DFT results

Task: estimate the PET-OMat-S (machine-learned potential) result for Nb2WMo4 (No. 42) (under 6 GPa pressure).
Answer: volume 16.1 Å³ per atom

Q: What does SevenNet-l3i5 (machine-learned potential) give for Co6Al5Si (Cmmm)?
A: The bulk modulus is 185 GPa.

Q: What does r2SCAN+rVV10 give for 1T-silicon ditelluride (No. 164)?
A: The volume is 28.0 Å³ per atom.

Q: What does HISS give for Ba2Pd4Sn3Bi (P-4m2)?
A: The volume is 25.0 Å³ per atom.

Task: estimate the r2SCAN meta-GGA result for Zr2IrPd3Si4 (P-4m2) (on the lattice of Zr2IrNi3Si4).
Answer: density of states within about 0.2 eV of the Fermi level 0.312 states/eV per atom

Q: What does PET-OMat-S (machine-learned potential) give for CaAuAl4Ge2 (R-3m)?
A: The bulk modulus is 70 GPa.

Q: What does SevenNet-l3i5 (machine-learned potential) give for SnSeTe (No. 11) (remark: doubtful: it includes the strain energy of another functional's geometry)?
A: The formation energy is -0.18 eV per atom.

Task: estimate the GGA-PBEsol result for Zr3Fe2Au (No. 123).
Answer: elastic constant C33 244.8 GPa, elastic constant C44 44.25 GPa, Poisson's ratio (Hill average) 0.363, longitudinal speed of sound in a polycrystal 4.796 km/s, transverse speed of sound in a polycrystal 2.222 km/s and elastic Debye temperature 292.1 K